DFT results

Q: What does WC give for Mg$_{3}$HgZn$_{2}$S$_{6}$ in P1, no. 1 (P1 ordering, 47% unlike pairs) (remark: doubtful: it includes the strain energy of another functional's geometry)?
A: The relative energy vs. the Cm ordering with 33% heteroatomic pairs is -1.561 meV per atom.

Task: estimate the HSE06 result for In3NAsSb in Cm (Cm order with 56% unlike pairs) (remark: doubtful: it includes the strain energy of another functional's geometry).
Answer: relative energy vs. the Cm ordering with 33% heteroatomic pairs -46.22 meV per atom

Q: What does vdW-DF-cx give for triclinic SiSbTe3 in P1, No. 1 (remark: doubtful: it includes the strain energy of another functional's geometry)?
A: The relative energy vs. the Cm ordering with 33% heteroatomic pairs is 0.959 meV per atom.